First-principles data

1. MgPd6GaB (F-43m): r²SCAN ρ_calc 9.60 g/cm3, E_coh per atom 4.47 eV per atom, D(EF) 0.115 per eV per atom
2. Mg2Pd5Pb (P4/mmm): r²SCAN ρ_calc 9.98 g/cm3, E_coh per atom 3.81 eV per atom, D(EF) 0.26 per eV per atom
3. orthorhombic SrPtAl (Pnma, orthorhombic): r²SCAN ρ_calc 7.55 g/cm3, energy relative to competing phases 56 meV atom⁻¹, E_coh per atom 4.58 eV per atom, D(EF) 0.49 per eV per atom
4. monoclinic Cs2AuF (P2_1/m, monoclinic): r2SCAN+rVV10 ρ_calc 5.71 g/cm3, energy relative to competing phases 85 meV atom⁻¹, E_coh per atom 3.10 eV per atom
5. triclinic Bi4Re2O13 (P-1, triclinic): r2SCAN+rVV10 ρ_calc 8.10 g/cm3, energy relative to competing phases 2 meV atom⁻¹, E_coh per atom 4.91 eV per atom
6. trigonal TbPd2P2 (P-3m1, trigonal): r²SCAN ρ_calc 8.05 g/cm3, energy relative to competing phases 42 meV atom⁻¹, D(EF) 0.50 per eV per atom
7. CaCu2CdZn2 (Cmmm): r²SCAN ρ_calc 6.53 g/cm3, E_coh per atom 2.52 eV per atom, D(EF) 0.424 per eV per atom
8. Cs3CuGe4 (Pmmn): r²SCAN ρ_calc 4.38 g/cm3, energy relative to competing phases -24 meV atom⁻¹, E_coh per atom 2.94 eV per atom
9. cubic Ti3In (Pm-3n, cubic): PBEsol ρ_calc 6.18 g/cm3, D(EF) 1.19 per eV per atom
10. trigonal Ra2BaF6 (P-3m1, trigonal): r²SCAN ρ_calc 6.15 g/cm3, energy relative to competing phases 3 meV atom⁻¹, E_coh per atom 5.24 eV per atom
11. tetragonal ZrBe2Ge2 (I4/mmm, tetragonal): PBE ρ_calc 5.78 g/cm3, energy relative to competing phases 308 meV atom⁻¹, E_coh per atom 4.32 eV per atom, D(EF) 0.29 per eV per atom
12. zircon-type erbium orthovanadate: r²SCAN ρ_calc 6.04 g/cm3, energy relative to competing phases -160 meV atom⁻¹
13. hexagonal nickel hydride (P6_3/mmc, hexagonal): r²SCAN ρ_calc 7.97 g/cm3, energy relative to competing phases 15 meV atom⁻¹, E_coh per atom 3.49 eV per atom, D(EF) 0.39 per eV per atom
14. tetragonal KMgSb (P4/nmm, tetragonal): r2SCAN+rVV10 ρ_calc 3.27 g/cm3, energy relative to competing phases -128 meV atom⁻¹, E_coh per atom 2.59 eV per atom
15. orthorhombic Th2PoO6 (Imm2, orthorhombic): PBEsol ρ_calc 10.08 g/cm3
16. tetragonal CdInGaSe4 (I-4, tetragonal): r²SCAN ρ_calc 5.29 g/cm3, E_coh per atom 3.09 eV per atom
17. monazite-type LaAsO4 (P21/c): r²SCAN ρ_calc 5.53 g/cm3, energy relative to competing phases -186 meV atom⁻¹, E_coh per atom 5.64 eV per atom
18. tetragonal RaIF (P4/nmm, tetragonal): r²SCAN ρ_calc 6.56 g/cm3, energy relative to competing phases -70 meV atom⁻¹, E_coh per atom 4.34 eV per atom
19. monoclinic potassium tetratitanate (C2/m, monoclinic): r²SCAN ρ_calc 3.44 g/cm3, energy relative to competing phases 0 meV atom⁻¹, E_coh per atom 6.18 eV per atom
20. NaMo6Se8 (R-3): r²SCAN ρ_calc 6.36 g/cm3, energy relative to competing phases 20 meV atom⁻¹, E_coh per atom 4.38 eV per atom, D(EF) 0.59 per eV per atom
21. monoclinic Na2MgGeO4 (Pc, monoclinic): r²SCAN ρ_calc 3.22 g/cm3, energy relative to competing phases -6 meV atom⁻¹, E_coh per atom 4.60 eV per atom
22. orthorhombic K2AgSb (Cmcm, orthorhombic): r2SCAN+rVV10 ρ_calc 3.83 g/cm3, energy relative to competing phases -25 meV atom⁻¹, E_coh per atom 2.43 eV per atom
23. rhombohedral Na3LiPb (R3m, rhombohedral): r2SCAN+rVV10 ρ_calc 3.59 g/cm3, E_coh per atom 1.82 eV per atom, D(EF) 0.226 per eV per atom
24. hexagonal Mo2Ga2C (P6_3/mmc, hexagonal): r²SCAN ρ_calc 7.89 g/cm3, energy relative to competing phases 22 meV atom⁻¹, E_coh per atom 5.06 eV per atom, D(EF) 0.35 per eV per atom